First-principles data

## CuAg$_{5}$ [P4/mmm]
PBEsol results
resistivity times mean free path, ρλ (along c): 8.864 10⁻¹⁶ Ω m²

## ordered Sr$_{0.5}$Ca$_{0.5}$Si$_{2}$ [I-4m2]
PBEsol results
resistivity times mean free path, ρλ (along c): 31.94 10⁻¹⁶ Ω m²

## AlLa2 [P4/mmm], on the lattice of MgLa2
r2SCAN results
resistivity times mean free path, ρλ (along c): 31.21 10⁻¹⁶ Ω m²

## Zn$_{2}$CaGeSi [I-4m2]
r2SCAN results
resistivity times mean free path, ρλ (along c): 137.6 10⁻¹⁶ Ω m²

## Ba$_{2}$N (dibarium nitride) [P4/nmm]
r2SCAN results
resistivity times mean free path, ρλ (along c): 376.1 10⁻¹⁶ Ω m²

## InZr$_{2}$ [P6$_{3}$/mmc]
r2SCAN+D3(BJ) results
resistivity times mean free path, ρλ (along c): 6.949 10⁻¹⁶ Ω m²

## SnLa$_{2}$CaO [P4/mmm]
r2SCAN results
resistivity times mean free path, ρλ (along c): 14.49 10⁻¹⁶ Ω m²

## AlMg [Pmmm]
PBEsol results
resistivity times mean free path, ρλ (along c): 7.944 10⁻¹⁶ Ω m²

## BaLaAu2Sn2 [P-3m1]
r2SCAN results
resistivity times mean free path, ρλ (along c): 23.60 10⁻¹⁶ Ω m²

## Au$_{2}$SbTe [P-6m2], cell parameters taken from Cu$_{2}$SbTe
PBEsol results
resistivity times mean free path, ρλ (along c): 9.142 10⁻¹⁶ Ω m²

## RuHfY$_{4}$ [P4/mmm], cell parameters taken from Sc$_{4}$HfRu
r2SCAN results
resistivity times mean free path, ρλ (along c): 19.60 10⁻¹⁶ Ω m²

## Al$_{3}$ZnLa [I-4m2]
r2SCAN results
resistivity times mean free path, ρλ (along c): 30.84 10⁻¹⁶ Ω m²

## Ni$_{2}$LaP$_{2}$ [I4/mmm], P = 7.5 GPa
PBEsol results
resistivity times mean free path, ρλ (along c): 12.11 10⁻¹⁶ Ω m²

## CuNi$_{2}$Ti [I-4m2]
r2SCAN results
remark: doubtful: two programs disagree under PBEsol
resistivity times mean free path, ρλ (along c): 17.62 10⁻¹⁶ Ω m²

## NbZn2Al3 [P4/mmm]
PBEsol results
resistivity times mean free path, ρλ (along c): 13.11 10⁻¹⁶ Ω m²

## Ru$_{3}$Nb$_{2}$Sc [P4/mmm], cell parameters taken from YNb$_{2}$Ru$_{3}$
r2SCAN results
resistivity times mean free path, ρλ (along c): 8.675 10⁻¹⁶ Ω m²

## Ga$_{3}$CoLa [I4mm], cell parameters taken from LaCoSi$_{3}$
r2SCAN results
resistivity times mean free path, ρλ (along c): 18.62 10⁻¹⁶ Ω m²

## SrY3Zn2 [P4/mmm]
r2SCAN results
resistivity times mean free path, ρλ (along c): 22.52 10⁻¹⁶ Ω m²

## HfPdZn4 [P4/mmm]
r2SCAN results
resistivity times mean free path, ρλ (along c): 18.03 10⁻¹⁶ Ω m²

## NbYGe [P4/nmm]
r2SCAN results
resistivity times mean free path, ρλ (along c): 11.65 10⁻¹⁶ Ω m²

## PdZr$_{2}$Sb$_{3}$ [P-4m2]
r2SCAN results
resistivity times mean free path, ρλ (along c): 77.13 10⁻¹⁶ Ω m²

## Al$_{2}$ZnZr [P4/mmm]
r2SCAN results
resistivity times mean free path, ρλ (along c): 14.33 10⁻¹⁶ Ω m²

## CoIrGe2Si2 [R-3m]
r2SCAN results
resistivity times mean free path, ρλ (along c): 21.37 10⁻¹⁶ Ω m²

## Mg2LaAg2 [I4/mmm]
r2SCAN results
resistivity times mean free path, ρλ (along c): 11.40 10⁻¹⁶ Ω m²

## AuTa [P4/nmm], superlattice period 2 + 2
r2SCAN results
resistivity times mean free path, ρλ (along c): 17.97 10⁻¹⁶ Ω m²

## InNi$_{2}$AgSb [P3m1], cell parameters taken from CoNi$_{2}$InSb
r2SCAN results
resistivity times mean free path, ρλ (along c): 22.57 10⁻¹⁶ Ω m²

## PtAg$_{2}$SrGe [I4mm]
r2SCAN results
resistivity times mean free path, ρλ (along c): 9.903 10⁻¹⁶ Ω m²

## Ru3CuSi2 [P4/mmm]
r2SCAN results
resistivity times mean free path, ρλ (along c): 16.15 10⁻¹⁶ Ω m²

## SrLa2AlC [P4/mmm]
r2SCAN results
resistivity times mean free path, ρλ (along c): 18.78 10⁻¹⁶ Ω m²

## SrAuZnGa2 [I-4m2]
r2SCAN results
resistivity times mean free path, ρλ (along c): 12.96 10⁻¹⁶ Ω m²

## Ru$_{3}$GeSi$_{2}$ [P4/mmm]
r2SCAN results
resistivity times mean free path, ρλ (along c): 17.56 10⁻¹⁶ Ω m²

## ZnAg$_{5}$ [P-6m2]
r2SCAN results
resistivity times mean free path, ρλ (along c): 9.851 10⁻¹⁶ Ω m²